- α-cristobalite SiO2(101) with a single-silanol density of 4.9 nm⁻², band of the Si-O stretch of OH bonded to Si (mixed with the motion of the slab's own bonds; bend of OH bonded to Si; the higher in wavenumber of 2 such; 2 modes per cell) at the reacting site after the step O-MoCl4* + N2H4 → O-MoCl3(NHNH2)* + HCl (earlier: MoCl5 binds at O-H and loses Cl as HCl), simulation cell of 1.6 nm²: r2SCAN+rVV10 (remark: the product may have lower forms) average length of the bonds undergoing the stretching vibration 1.615 Å, Cartesian interatomic force constant along the bond 28.3 eV/Å², contribution of the assigned motion to the band 46 %
- ruthenium(0001) carrying a quarter monolayer of oxygen in hcp hollows, (2×2), band of the antisymmetric In-C stretch of CH3 bonded to In (one mode per cell) at the reacting site after the step InMe3 → InMe2* + Me*, simulation cell of 1.0 nm²: rev-vdW-DF2 (remark: the product may have lower forms) average length of the bonds undergoing the stretching vibration 2.140 Å